Calculated properties

Formula & Symmetry & Case & Theory & Remark & Result & experiment \\
\hline
SnS₂ (tin(IV) sulfide) & I-42d, No. 122 & under biaxial strain of -1.2% in the (001) plane & WC & - & atomic volume 27.3 A^3/atom & - \\
fluorite-type cobalt disilicide & Fm-3m, No. 225 & - & GGA-PBE & - & lattice constant a 5.358 Å; volumetric mass density 4.971 g/cc; mean NN distance 2.320 Å; distance from cobalt to the closest atom in its first coordination shell 2.320 Å; longest Co–neighbour distance in the first coordination sphere 2.320 Å & a = 5.365 Å (300 K), density = 4.94 g/cm³ (cubic, theoretical density) \\
SnGe7Si4 & P3m1 & - & PET-MAD-S 1.6 (machine-learned potential) & without LO-TO splitting & highest optical phonon frequency at Γ 397 cm⁻¹ & - \\
Cd₂SbCl & R-3m, No. 166 & - & r²SCAN & - & E_form -0.40 eV atom⁻¹ & - \\
Sn₂GeSiO₈ & Imm2, No. 44 & under biaxial strain of -2.4% in the (001) plane & GGA-PBE & - & longest Si–neighbour distance in the first coordination sphere 1.917 Å; ε_zz (z normal to the (001) plane) 1.512 % & - \\
TiWO₅ & Amm2, No. 38 & - & PET-MAD-S 1.6 (machine-learned potential) & without LO-TO splitting & highest optical phonon frequency at Γ 872 cm⁻¹ & - \\
PbSi₅C₃Ge₃ & Pm, No. 6 & - & PET-OMat-S (machine-learned potential) & - & atomic volume 16.6 A^3/atom & - \\
FeIr₃ & Pm-3m, No. 221 & - & revPBE & not the ground state & elastic constant C44 192.2 GPa; largest single-site spin moment (m_max) 2.908 μ_B; ν (Hill average) 0.261; polycrystalline longitudinal sound velocity 5.097 km/s; S-wave velocity of the polycrystalline material 2.900 km/s; Debye temperature (elastic) 396.7 K & - \\
Ti₃VC₂N₂ & R3m, No. 160 & under biaxial strain of -1.5% in the (0001) plane & GGA-PBEsol & - & atomic volume 9.2 A^3/atom & - \\
TaMoS₃Se & P3m1, No. 156 & - & DFT-LDA & - & density of electronic states g(E) within roughly 0.2 eV on either side of the Fermi level 0.437 states/eV per atom & - \\
HfZrGe₂O₈ & I-4, No. 82 & - & GGA-PBE & - & E_form -2.56 eV atom⁻¹ & - \\
Nb₂Cr₂CN & P4mm, No. 99 & - & GGA-PBEsol & - & atomic volume 11.1 A^3/atom & - \\